Computed values

| crystal | system | functional | remark | E$_{seg}$^FS, solute from a bulk substitutional site in Cu to the Cu fracture surface (negative = binding) [eV] |
|---|---|---|---|---|
| Ga at the coincidence interface of Cu(111) with Si-terminated 3C-SiC(111) | one solute atom per 0.72 nm², matched at 13:9 surface cells, rotated by 13.9°, SiC strained by -1.4% and -1.4% | r2SCAN | not checked against measurements; an idealized interface, with no sites tried inside the SiC; the conductor would break within itself first | -0.48 |